DFT results

Be2Cd3Se5 (R3m) / GGA-PBEsol / compression modulus 57 GPa